## HfZr$_2$S$_6$ (space group C2/m, #12)
HSE06+D3(BJ) results
computed band-gap energy: 1.70 eV

## CoGaAl (space group P42/mmc)
M06-SX results
DOS within ~0.2 eV of E$_F$: 0.276 states/eV per atom

## InGaSSe (space group P3m1, #156)
rev-vdW-DF2 results
Voigt–Reuss–Hill shear modulus: 16.53 GPa
VRH Young's modulus: 41.56 GPa
second-order elastic constant C$_{11}$: 77.65 GPa
second-order elastic constant C$_{12}$: 20.95 GPa
second-order elastic constant C$_{13}$: 13.58 GPa

## SnGeSi$_4$N$_8$ (space group Pm, #6)
PET-MAD-S 1.6+D3(BJ) (machine-learned potential) results
lowest optical phonon frequency at Γ (imaginary shown as negative): 91.94 cm⁻¹

## Ti2Pd7 (space group C2/m)
EAM (force field) results
atomic volume: 16.0 A^3/atom

## RuPt2Ni2Ga5 (space group P4mm)
PBEsol results
DOS within ~0.2 eV of E$_F$: 0.429 states/eV per atom

## TaMoN (space group P4/nmm, #129)
rev-vdW-DF2 results
computed band-gap energy: 0.00 eV

## WMoSi$_3$C$_5$ (space group R3m, #160), -4.5% biaxial strain in the (0001) plane
r2SCAN results
unit cell dimension a: 2.959 Å
c-axis lattice parameter: 41.94 Å
density: 6.645 g/cc
avg. NN distance r$_{NN}$: 1.875 Å
min. Mo–1NN distance: 1.994 Å
maximum distance from Mo to its first-shell neighbors: 2.109 Å

## Li$_2$BaSnO$_4$ (space group I$\bar{4}$2m, #121)
PBEsol results
second-order elastic constant C$_{33}$: 99.39 GPa
second-order elastic constant C$_{44}$: 25.27 GPa
ν$_{VRH}$: 0.315
v$_L$ (polycrystal): 4.820 km/s
polycrystalline shear wave velocity: 2.505 km/s
Debye temperature from elastic constants: 348.1 K

## Ga$_2$TeSe$_4$ (space group I4/m, #87), -1% uniaxial strain along [001]
SCAN+rVV10 results
computed band-gap energy: 1.60 eV

## C18H12F4 (space group P-1), +2% uniaxial strain along [010], other dimensions held
r2SCAN+D3(BJ) results
E(ε) − E(0): 0.332 meV atom⁻¹
uniaxial stress (+ tensile, − compressive): 0.400 GPa

## Ba$_2$BiInS$_5$ (space group Cmc2$_1$, #36)
PET-OMat-S (machine-learned potential) results
ΔH$_f$: -1.26 eV atom⁻¹